Computed values

With r2SCAN+rVV10, we obtain for a surface Ta atom (bonded to 5 N, and to Cl of the adsorbate; 0.5 Å below the adsorbate-free surface's top heavy atom) beside reacted SiMe3Cl (split into C3H9Si (on Ta) and Cl (on Ta)) on clean c-TaN(100) with a distorted structure (coverage 0.65 per nm²) (remark: the thin slab distorts; the surface is metastable, as it has a lower form; other products may be lower) a shortest bond length Ta-N of 2.19 Å, a longest bond length Ta-N of 2.35 Å and a bond length Ta-Cl (to the adsorbate) of 2.40 Å.
With transition-state theory on HSE06-D3(BJ)//r2SCAN+rVV10, we obtain for the reaction [C5H7O2]* + Hf(NEtMe)4 → NEtMe* + [C5H7O2]Hf(NEtMe)3 (Hf(NEtMe)4 = tetrakis(ethylmethylamido)hafnium) at a full inhibitor layer of acetylacetone (enol) (bound by Hacac + NH2* → C5H7O2* + NH3; 3.4 per nm²), less one molecule per cell, on amorphous Si3N4 with 4.3 NH2 and 4.3 NH per nm² (1.16 nm² cell, gas at 10 Pa) (remark: not checked against measurements; crowded by its periodic images; from a constrained structure, not a true saddle; its edge-sharing tetrahedra may be unusually reactive; one patch of a glass that a learned potential made; the slab has a lower form; with estimated vibrations) a log10 of the rate constant of the reaction from the adsorbed state in s⁻¹ (250 °C) of -28.0.
With r2SCAN on HSE06 geometries, we obtain for the complex formed by a H interstitial defect and a Si-on-C antisite (H$_{i}$–Si$_{C}$) in 4H-carborundum (4H polytype, charge 0, spin 1/2, on the hexagonal site of C, about Cs symmetry, nucleus: C with 4 Si at 1.87 to 1.89 Å, 3.61 Å from the atom with the most spin) (remark: this charge is never the stable one) a net spin on the atom (in its Voronoi cell) of 0.044 electrons.
With r2SCAN, we obtain for an O atom (bonded to 2 In and 2 Zn at 1.95 to 2.21 Å) in a-InGaZnO$_{4}$ (low density, 5.24 g/cc) (defect-free, quenched sample 4) (remark: such values missed their lab check; a learned potential made the glass) a quadrupole coupling C_Q of ¹⁷O of -2.12 MHz and a field-gradient asymmetry η of 0.27.
Calculations on the reaction [C4H9S]* + Hf(NMe2)4 → NMe2* + [C4H9S]Hf(NMe2)3 (Hf(NMe2)4 = tetrakis(dimethylamido)hafnium) at a full inhibitor layer of butanethiol (bound by BuSH → C4H9S* + ½ H2; 5.6 per nm²), less one molecule per cell, on TiN (100), bare (1.78 nm² cell, gas at 10 Pa) with transition-state theory on optB88-vdW//r2SCAN+rVV10 (remark: not checked against measurements; from a constrained structure, not a true saddle; its electronic state is in doubt; the reference layer relaxed to a lower form; with estimated vibrations) yield a Arrhenius activation energy of the reaction from the adsorbed state (250 °C) of 3.41 eV and a log10 of the rate constant of the reaction from the adsorbed state in s⁻¹ (250 °C) of -25.0.
With rev-vdW-DF2, we obtain for EtCpH(ads) on Ni(111) (EtCpH: 1-ethylcyclopentadiene) a shortest bond from adsorbate C to surface Ni of 2.00 Å and a longest C-C bond length within the adsorbate of 1.53 Å.
Calculations on an isolated neutral Sb–Tl atom pair (lowest electronic state found, the interaction energy over the bare nuclei's repulsion) with scalar-relativistic r2SCAN (remark: not checked against measurements; lacks spin-orbit coupling, which matters here) yield a screening function (2 Å apart) of 0.000125, a screening function (2.2 Å apart) of 2.84e-05, a screening function (2.4 Å apart) of -2.96e-05 and a screening function (2.6 Å apart) of -5.68e-05.
With optB88-vdW//r2SCAN+rVV10, we obtain for bis(ethylcyclopentadienyl)ruthenium adsorbed on a full inhibitor layer of bis(dimethylamino)dimethylsilane (bound by SiMe2(NMe2)2 + 2 H* → SiC4H13N* + C2H7N; 2.0 per nm²), less one molecule per cell, on amorphous WO$_{3}$ with 4.1 × 10¹⁴ OH/cm² (model of W native oxide) (1.46 nm² cell) (remark: not checked against measurements; one patch of a glass that a learned potential made) a molecular adsorption energy (negative if bound) of -1.40 eV.
With rev-vdW-DF2 with spin-orbit coupling, we obtain for a 3-layer stack of GaS in AbbA CaaC AccA stacking (sites lettered from the bottom, anions in capitals) (remark: not checked against measurements) a share of the conduction band minimum on layer 2 from the bottom of 41 % and a share of the conduction band minimum on layer 3 from the bottom of 30 %.
Calculations on the reaction Hf(NMe2)4 → C8H23HfN4* + H* (by C-H scission; Hf(NMe2)4 = tetrakis(dimethylamido)hafnium) at a full inhibitor layer of trimethoxy(phenyl)silane (bound by SiPh(OMe)3 → SiC9H13O3* + ½ H2; 1.3 per nm²), less one molecule per cell, on clean W(110) surface (1.48 nm² cell) with optB88-vdW//r2SCAN+rVV10 (remark: not checked against measurements) yield a transition-state energy (relative to the separated reactants) of -2.04 eV, an activation barrier (from the adsorbed state) of 0.46 eV, a shift of the transition-state energy by the inhibitor (inhibited less uninhibited surface, each at its best site) of 0.89 eV and a reaction energy (from the separated reactants to the adsorbed products) of -3.34 eV.
With r2SCAN+rVV10, we obtain for methoxytrimethylsilane adsorbed on amorphous Al$_{2}$O$_{3}$ with 7.2×10¹⁴ OH/cm² (1.11 nm² cell) (remark: one patch of a glass that a learned potential made; the slab has a lower form) a change in the cell's dipole moment on adsorption (positive if its positive end points outward) of 0.49 e Å, a zero-point correction to the adsorption energy of 0.08 eV and a harmonic entropy of adsorption (250 °C, 1 bar) of -208 J/(mol K).
With DD-PBE0, we obtain for O interstitial in amorphous In-Ga-Zn-O (In:Ga:Zn = 1:1:4) (at a site where it rests at charge 0 as a peroxide ion, with O bonded to Zn at 1.94 Å, Zn at 1.94 Å, In at 2.54 Å, and O bonded to In at 2.12 Å, Zn at 2.21 Å, Fermi level at the conduction band minimum, against ½O2) (remark: a learned potential made the glass; not checked against measurements, and a related check on crystals missed; a single hole may be bound too weakly; one site in one model; a lower form of another sort isn't counted) a formation energy (charge -1) of -0.04 eV.
With r2SCAN, we obtain for F$_{i}$ diffusion in MnP-type nickel monosilicide (path: the lowest for long-range travel along one line) (remark: a rival form or path lies close; not checked against measurements) a lowest principal value of the saddle's elastic dipole less the ground state's orientation average (positive if it expands the crystal) of -12.5 eV, a middle principal value of the saddle's elastic dipole less the ground state's orientation average (positive if it expands the crystal) of 0.6 eV and a highest principal value of the saddle's elastic dipole less the ground state's orientation average (positive if it expands the crystal) of 3.7 eV.
Calculations on the complex formed by a Mg vacancy and a F atom occupying an O lattice site (V$_{Mg}$–F$_{O}$) in magnesium monoxide (charge -1, atom: F with 5 Mg at 2.06 to 2.18 Å, part of the defect) with r2SCAN ΔSCF (remark: such values missed their lab check, which had only other elements) yield a core-level F 1s binding-energy shift (relative to F on O's site at charge +1) of -1.26 eV, an initial-state part of the F 1s shift (relative to F on O's site at charge +1) of -1.39 eV and a final-state (screening) part of the F 1s shift (relative to F on O's site at charge +1) of 0.13 eV.
Calculations on the band of the O-H stretch of weakly hydrogen-bonded OH bonded to three In (the higher in wavenumber of 2 such; one mode per cell) at the reacting site after the step O-H* + HfCl4 → O-HfCl3* + HCl on hydroxylated bixbyite In2O3(111), with 3.4 bridging OH per nm² (1.8 nm² cell) with rev-vdW-DF2 (remark: such values missed their lab check in r2SCAN+rVV10; noisy force constants; the product may have lower forms) yield a harmonic wavenumber of 3502 cm-1.
Calculations on *CH$_{2}$CH → *C$_{2}$H$_{2}$ + *H over Mo(321) with harmonic transition-state theory on rev-vdW-DF2 (remark: this method missed its lab check on barriers) yield a log10 of the forward rate constant in s⁻¹ (200 °C) of 11.1, a log10 of the forward rate constant in s⁻¹ (300 °C) of 11.5, a log10 of the forward rate constant in s⁻¹ (400 °C) of 11.8 and a log10 of the backward rate constant in s⁻¹ (300 °C, per site at unit coverages) of 2.6.